At the transition-state theory on r2SCAN+rVV10 level, the reaction SiH2Cl* → SiH2* + Cl* (decomposition of an adsorbed fragment; the group's Cl moves to a surface Si atom that is three or more bonds from its site, and its Si atom bonds to a surface Si atom that is two bonds from its site) at the two atoms of one dimer (Ge-SiH2Cl and Ge-Cl) on otherwise adsorbate-free Si(001)-(2×1) (surface supercell of 2.36 nm²) (remark: this method missed its lab check on barriers; a state with two lone dangling bonds may have a lower, spin-polarized form) shows a log10(k/s⁻¹) at 400 °C of 7.3, a log10(k/s⁻¹) at 600 °C of 8.3, a log10(k/s⁻¹) at 800 °C of 9.0 and a log10(k/s⁻¹) at 1000 °C of 9.4. At the transition-state theory on HSE06-D3(BJ)//r2SCAN+rVV10 with a ωB97M-V cluster correction level, the etch step (*Si)3Si(OH) + H2O(g) + H2O(g) → (*Si)2Si(OH)2 + *SiH + H2O(g) (H2O breaking the Si-Si back bond, with a second H2O as the proton's relay) on H-covered Si(111) with one adatom bound to each topmost Si (in-plane cell area of 1.15 nm²) (remark: r2SCAN+rVV10 missed its lab check on barriers) shows a log₁₀ of the surface reaction rate constant k (s⁻¹) from the adsorbed state at 25 °C of -31.8, a log₁₀ of the surface reaction rate constant k (s⁻¹) from the adsorbed state at 250 °C of -13.7 and a log₁₀ of the surface reaction rate constant k (s⁻¹) from the adsorbed state at 600 °C of -4.1.